Compound & Space group & Case & Functional & Remark & Surface energy [J/m2] \\
\hline
Mg4CdS5 & I-4m2 & (100) surface, 4.0 Å film & r2SCAN+rVV10 & doubtful: it includes the strain energy of another functional's geometry & 0.63 \\
ordered AlP₀.₂As₀.₈ & R3m & (112̄0) facet, film thickness 4.0 Å & PBE & - & 0.58 \\
ilmenite (TiFeO₃) & - & (101̄1) facet, film thickness 8.3 Å & r²SCAN & - & 1.27 \\
BNbO₄ & I4₁/amd & (110) facet, film thickness 4.4 Å & PBE & - & 1.21 \\
c-boron nitride & - & (110) facet, film thickness 19.1 Å & PBEsol & - & 3.20 \\
GeHfO4 & Cmmm & (100) surface, 6.6 Å film & PBE & - & 0.60 \\
CuPt-ordered In₀.₅Ga₀.₅As & R3m & (112̄0) facet, film thickness 4.2 Å & PBEsol & - & 0.47 \\
tetragonal tungsten silicide & I4/mmm & (001) facet, film thickness 3.9 Å & PBE & - & 2.37 \\
In₃As₂Sb & I4̄m2 & (100) facet, film thickness 4.4 Å & PBEsol & - & 0.43 \\
CsAuO & Cmcm & (100) surface, 11.6 Å film & r²SCAN & - & 0.24 \\
In2AlPAs2 & Imm2 & (010) surface, 6.2 Å film & MACE-MPA-0 (machine-learned potential) & - & 0.49 \\
PtCuAl3 & P3m1 & (11-20) surface, 8.5 Å film & PBE & - & 1.17 \\